crystal, symmetry, system, method, remark, principal ¹⁷⁷Hf hyperfine value (smallest in size) [MHz], principal ¹⁷⁷Hf hyperfine value (middle in size) [MHz], principal ¹⁷⁷Hf hyperfine value (largest in size) [MHz]
monoclinic HfO2, P21/c, "Ta on Hf's site next to interstitial H, charge +1, spin 1/2, about C1 symmetry, nucleus: Hf with 7 O at 2.04 to 2.24 Å, 3.53 Å from the atom with the most spin", HSE06 hybrid DFT, hardly checked against measurements for such a metal; this charge is never the stable one; the isotropic part lacks core polarization, 13.1, 14.1, 15.0